First-principles data

According to GGA-PBEsol, RbAs [Cmcm] has a bulk modulus B_0 of 17 GPa.

At the GGA-PBEsol level, Au7Ge [Fm-3m, No. 225] shows a bulk modulus B_0 of 157 GPa.

At the PET-OMAD-S (machine-learned potential) level, GaAlAsBi [P3m1, No. 156] shows a bulk modulus B_0 of 50 GPa.

At the GGA-PBEsol level, TaRhZn2 [P4mm] shows a bulk modulus B_0 of 159 GPa.

According to GGA-PBEsol, SrRh3Ga2 [P6/mmm] has a bulk modulus B_0 of 137 GPa.

At the HSE level, Ti4NbCo [P4/mmm] shows a bulk modulus B_0 of 136 GPa.

At the GGA-PBEsol level, Al3SeS [P2/m, No. 10] shows a bulk modulus B_0 of 43 GPa.

According to PET-OMAD-S (machine-learned potential), Sn6Se5Te [C2/m, No. 12] has a bulk modulus B_0 of 49 GPa.

According to rVV10, FeC2N2Se2 [C2/m, No. 12] (remark: not the ground state) has a bulk modulus B_0 of 24 GPa.

At the GGA-PBEsol level, GaCo2LiO4 [I-42m, No. 121] (remark: not the ground state) shows a bulk modulus B_0 of 116 GPa.

According to PET-OMAD-S (machine-learned potential), TaRuRhAl [I-4m2] has a bulk modulus B_0 of 231 GPa.

At the PET-OMAD-S (machine-learned potential) level, InPd2Pt [P4/mmm, No. 123] shows a bulk modulus B_0 of 166 GPa.